β-FeB | AM05 | magnetic moment per atom: 0.55 μB per atom; vs expt.: saturation moment per atom 0.56 μB (extrapolated to 0 K)